Calculated properties

Compound, Space group, observed, Functional, Result
VCo5Ni2, Pmmm, -, r²SCAN, density 8.78 g/cm³; energy above competing phases 50 meV/atom; cohesive energy 4.74 eV/atom; states at Fermi level 0.84 per eV per atom
LiNi2ZnH6, R3, -, r²SCAN, density 4.73 g/cm³; cohesive energy 2.71 eV/atom; states at Fermi level 0.148 per eV per atom
GeCl4, I-43m, -, r2SCAN+D4, density 2.06 g/cm³; energy above competing phases 27 meV/atom
Na4AuSb2, R-3m, -, r²SCAN, density 4.06 g/cm³; energy above competing phases 75 meV/atom; cohesive energy 2.30 eV/atom; states at Fermi level 0.43 per eV per atom
CdCr2SeS3, Imm2, -, r²SCAN, density 4.61 g/cm³; energy above competing phases 8 meV/atom; cohesive energy 3.74 eV/atom
LiYbAs, Pnma, -, r²SCAN, density 7.10 g/cm³; energy above competing phases -44 meV/atom; cohesive energy 3.36 eV/atom; states at Fermi level 0.19 per eV per atom
Cd3PI3, Pm, -, r2SCAN+rVV10, density 5.02 g/cm³; energy above competing phases 12 meV/atom; cohesive energy 2.20 eV/atom
CaLa2VO6, P2_1/c, -, r2SCAN+U, density 5.78 g/cm³; energy above competing phases 29 meV/atom
BaHf6S8, P-6, -, r²SCAN, density 8.16 g/cm³; energy above competing phases 149 meV/atom; cohesive energy 5.95 eV/atom; states at Fermi level 0.51 per eV per atom
cadmium hydroxide (Cd(OH)2), Cmc2_1, "Cd(OH)2 (trigonal, P-3m1): density 4790 kg/m³, or 4.79 g/cm³ (288 K)", r2SCAN+rVV10, density 5.11 g/cm³; energy above competing phases 25 meV/atom; cohesive energy 3.50 eV/atom
europium disilicide (EuSi2), P6/mmm, EuSi2 (I41/amd): density 5.497 g/cm³ (X-ray), r²SCAN, density 5.65 g/cm³; energy above competing phases 42 meV/atom; cohesive energy 4.37 eV/atom; states at Fermi level 0.49 per eV per atom
Ba3Tl2P4, C2/c, -, r²SCAN, density 5.60 g/cm³; energy above competing phases 117 meV/atom; cohesive energy 3.44 eV/atom
EuCu2Si2, I4/mmm, -, r²SCAN, density 6.78 g/cm³; cohesive energy 4.36 eV/atom; states at Fermi level 0.59 per eV per atom
indium sulfide (In2S3), Pmmn, "In2S3 (I41/amd): cohesive energy 3.45 eV per atom (heats of formation); In2S3 (β, I41/amd): density 4.63 g/cm³ (300 K)", GGA-PBE, density 3.58 g/cm³; energy above competing phases 48 meV/atom; cohesive energy 3.27 eV/atom
C3PN3, R3m, -, r2SCAN+D4, density 1.72 g/cm³; energy above competing phases 833 meV/atom
Np2In5Ga, Pbam, -, r²SCAN, density 9.52 g/cm³; energy above competing phases -4 meV/atom; cohesive energy 3.35 eV/atom; states at Fermi level 0.51 per eV per atom
Mn3TeCl4, P3m1, -, r2SCAN+U+rVV10, density 3.82 g/cm³; energy above competing phases 55 meV/atom
rutile ruthenium dioxide, -, density 6.97 g/cm³ (rutile), GGA-PBEsol, density 7.17 g/cm³; states at Fermi level 0.57 per eV per atom
W4IrBC3, P63mc, -, r²SCAN, density 16.25 g/cm³; energy above competing phases 65 meV/atom; cohesive energy 7.74 eV/atom; states at Fermi level 0.20 per eV per atom
AlHTe, Fdd2, -, r²SCAN, density 3.30 g/cm³; cohesive energy 2.99 eV/atom
rubidium tetrachloroaurate (RbAuCl4), I4/mcm, RbAuCl4 (C2/c): density 4.02 g/cm³ (pycnometry), r2SCAN+rVV10, density 3.87 g/cm³; energy above competing phases 44 meV/atom; cohesive energy 2.79 eV/atom
ScSI, P3m1, -, GGA-PBE, density 3.56 g/cm³; energy above competing phases 50 meV/atom; cohesive energy 4.42 eV/atom
W4FeCoB4, P4/m, -, r²SCAN, density 14.30 g/cm³; energy above competing phases 49 meV/atom; cohesive energy 6.95 eV/atom; states at Fermi level 0.32 per eV per atom
LiMn2Te2I, Cmc21, -, r²SCAN, density 4.27 g/cm³; cohesive energy 3.09 eV/atom